Calculated properties

| crystal | space group | case | method | remark | result |
|---|---|---|---|---|---|
| monoclinic Sc₂YTe₄(001) surface | C2/m | thickness t = 6.4 Å | r2SCAN+SOC | doubtful: it includes the strain energy of another functional's geometry | specific surface energy 0.91 J m-2 |
| tetragonal AuPd₅ | P4/mmm | - | EAM (force field) | - | volume 15.1 Å³ per atom |